## Hf4AuAl3 in Pmm2, orthorhombic
r2SCAN results
unscreened plasma energy of free electrons: 4.17 eV
least unscreened plasma energy over polarisations: 2.38 eV
lowest plasmon: 16.19 eV
sunlight absorbed by an opaque piece: 46 %
daylight through a 10 nm film: 31 %
width of hyperbolic range: 0.00 eV

## MnGeO4 in Cmmm
HSE06 results
calculated band gap: 2.16 eV